Crystal; Case; Method; Remark; Adlayer penetration energy, referenced to the gas-phase molecule [eV]
Al(C2H5)3 adsorbed on Al-terminated θ-CuAl2(001) precovered with 6.2 I per nm²; 1.46 nm² cell; RPBE//rev-vdW-DF2; a rough estimate, and no saddle; 3.25
Rh(CH2CHCH2)(CO)2 adsorbed on a MnP-type RhSi(011) slab (axes b < a < c), Si-terminated and precovered with 7.6 I per nm²; slab cell with a surface area of 1.58 nm²; RPBE//rev-vdW-DF2; "a rough estimate, and no saddle; the path's top lies elsewhere"; 3.12
N2O adsorbed on Ru(0001) precovered with 3.1 Me-amd per nm²; 1.59 nm² cell, Me-amd: N,N'-dimethylacetamidinate; r2SCAN+rVV10//rev-vdW-DF2; a rough estimate, and no saddle; 0.32
Mo((CH3)3CN)2(N(CH3)2)2 adsorbed on Mo(110) precovered with 2.3 (CH3)3CN per nm²; slab cell with a surface area of 1.75 nm²; RPBE//rev-vdW-DF2; "a rough estimate, and no saddle; the path's top lies elsewhere"; 5.86
MoF5 adsorbed on Si-terminated tetragonal MoSi2(112) precovered with 6.5 CH3 per nm²; slab cell with a surface area of 1.24 nm²; RPBE//rev-vdW-DF2; "the layer has a lower arrangement that the search missed; may include a further rebuilding of the surface; a rough estimate, and no saddle"; 1.52
TaCl5 on Al-terminated Al3Ta(110) with a preadsorbed CH3CH(CH2)CH3 density of 3.6 × 10¹⁴ cm⁻²; slab cell with a surface area of 1.4 nm²; RPBE//rev-vdW-DF2; "a rough estimate, and no saddle; the path's top lies elsewhere"; 3.41
AlH(CH3)2 at Al-terminated TiAl(110) (γ phase) precovered by 7.3 Br per nm²; slab cell with a surface area of 1.37 nm²; r2SCAN+rVV10//rev-vdW-DF2; "the layer has a lower arrangement that the search missed; may include a further rebuilding of the surface; the slab's lower magnetic state isn't used; a rough estimate, and no saddle"; 0.15
H2 on the Al/Rh-terminated (110) surface of RhAl at an initial CH3 coverage of 8.9 nm⁻²; slab cell with a surface area of 1.01 nm²; optB88-vdW//rev-vdW-DF2; a rough estimate, and no saddle; 0.46
Si3H8 on Ni/Si-terminated NiSi(111) + 1.9 Me-amd/nm² precoverage; 1.54 nm² cell, Me-amd: N,N'-dimethylacetamidinate; optB88-vdW//rev-vdW-DF2; "the search may have missed a lower arrangement of the layer; a rough estimate, and no saddle"; 0.20
SiH4 adsorbate on Si-terminated TaSi2(10-12) bearing 6.5 I atoms nm⁻²; slab cell with a surface area of 1.53 nm²; RPBE//rev-vdW-DF2; "the search may have missed a lower arrangement of the layer; a rough estimate, and no saddle; the path's top lies elsewhere"; 2.50